First-principles data

DFT-r2SCAN run on CsScHf3Zr8N16 [P-3m1] finished: compression modulus = 55 GPa
r2SCAN+rVV10 with HSE06 band edges run on Fm-3m SrSe(100) on Fm-3m PbSe(100) finished: valence band offset of the film with respect to the substrate = -1.15 eV, conduction band offset of the film with respect to the substrate = 1.48 eV
DFT-r2SCAN run on ErSi on an AlSb(001) substrate finished: energy per unit interface area = 0.418 J/m^2
r2SCAN+rVV10 run on AgCl(100)/InGa3N4(010) [wurtzite (11-20)] stack finished: work of separation W_sep = 1.36 J/m^2, minimum interfacial distance = 2.19 Å, interface dipole potential step ΔV = -0.162 eV
HSE06 + spin-orbit coupling run on InAs/In0.3125Al0.6875As0.4375Sb0.5625 heterostructure (substrate: In0.3125Al0.6875As0.4375Sb0.5625(001)) finished: conduction band offset of the second layer with respect to the first layer = 1.14 eV, valence band offset of the first layer with respect to the second layer = -0.104 eV, theoretical band gap of the first layer = 0.302 eV, theoretical band gap of the second layer = 1.34 eV
r2SCAN+rVV10 run on In2Se3(10-10)/tetragonal BaTiO3(110) stack finished: work of separation W_sep = 0.810 J/m^2, minimum interfacial distance = 2.10 Å, interface dipole potential step ΔV = 1.31 eV
r2SCAN+rVV10 with HSE06 band edges run on Fm-3m Li2S(110) on Cmc21 SrBi2Ta2O9(100) finished: valence band offset of the film with respect to the substrate = 0.780 eV, conduction band offset of the film with respect to the substrate = 1.37 eV
HSE06 + spin-orbit coupling run on In0.1875Ga0.8125As0.0625Sb0.9375/In0.25Al0.5625Ga0.1875As0.5625Sb0.4375 heterostructure (substrate: GaSb(001)) finished: conduction band offset of the second layer with respect to the first layer = 0.180 eV, valence band offset of the first layer with respect to the second layer = 0.451 eV, theoretical band gap of the first layer = 0.380 eV, theoretical band gap of the second layer = 1.01 eV
r2SCAN+rVV10 run on PtCoO2(0001)/SnO2(101) stack finished: minimum interfacial distance = 1.98 Å, interface dipole potential step ΔV = -1.81 eV
HSE06 + spin-orbit coupling run on Ge0.875Sn0.125/Si heterostructure (substrate: Si0.25Ge0.75(001)) finished: conduction band offset of the second layer with respect to the first layer = -0.622 eV, valence band offset of the first layer with respect to the second layer = 0.910 eV, theoretical band gap of the second layer = 0.627 eV
r2SCAN+rVV10 run on trigonal La2O3(0001)/Lu2O3(110) stack finished: work of separation W_sep = 1.44 J/m^2, minimum interfacial distance = 2.12 Å, interface dipole potential step ΔV = 0.626 eV
DFT-r2SCAN run on CaGeN2 [I-42d] finished: ρ = 4.43 g/cm^3, E_compound − E_competing phases = 6 meV per atom, cohesive energy per atom = 4.67 eV per atom
DFT-r2SCAN run on Na5Mg6Zn4Al5S20 [Cm] finished: net magnetization = 0.00 Bohr magnetons per atom
r2SCAN+rVV10 run on Pm-3m HoTl(100) on Fm-3m KF(100) (remark: this method failed a lab check: work of separation) finished: work of separation W_sep = 0.880 J/m^2
r2SCAN+rVV10 run on hexagonal MoS2(0001)/ilmenite-type CaSnO3(0001) stack finished: work of separation W_sep = 0.454 J/m^2, minimum interfacial distance = 3.11 Å, interface dipole potential step ΔV = 0.675 eV
DFT-HSE06 run on Al2Si8C9O [Pmc2_1] finished: theoretical band gap = 3.23 eV
r2SCAN+rVV10 with HSE06 band edges run on film of MgNb2O6(100) on Ta2O5(100) finished: valence band offset of the film with respect to the substrate = 0.558 eV, conduction band offset of the film with respect to the substrate = 1.05 eV
a dielectric-dependent hybrid + spin-orbit coupling run on PbHf0.25Ge0.75O3/NaSbO3 heterostructure (substrate: LaAl0.5Ga0.5O3(001)) finished: valence band offset of the first layer with respect to the second layer = 1.80 eV, theoretical band gap of the first layer = 3.12 eV, theoretical band gap of the second layer = 3.76 eV
DFT-r2SCAN run on Fe3Si [Fm-3m] finished: net magnetization = 1.64 Bohr magnetons per atom [expt.: saturation moment per atom 1.15 μB (D0_3, polycrystal, 300 K, MPMS magnetometry)]
r2SCAN+rVV10 with HSE06 band edges run on film of Xe(111) on Ag3PS4(010) finished: valence band offset of the film with respect to the substrate = -1.99 eV, conduction band offset of the film with respect to the substrate = 2.68 eV
r2SCAN+rVV10 with HSE06 band edges run on monolayer PtTeS stacked on monolayer MoS2 finished: conduction band offset of the top layer with respect to the bottom layer = -1.07 eV
r2SCAN+rVV10 with HSE06 band edges run on film of Ca4Sb2O(001) on Ca3BiN(100), lattice match 2 finished: valence band offset of the film with respect to the substrate = -1.69 eV, conduction band offset of the film with respect to the substrate = -1.03 eV
r2SCAN+rVV10 run on Pb(110)/InF3(0001) stack finished: minimum interfacial distance = 2.24 Å, interface dipole potential step ΔV = -1.65 eV
G0W0 with the Bethe-Salpeter equation (from r2SCAN) run on trirutile-type Al2TeO6 finished: theoretical optical band gap (G0W0-BSE) = 4.79 eV, G0W0-BSE energy of the first direct exciton = 4.79 eV, theoretical exciton binding energy E_b accounted for in the optical band gap = 0.50 eV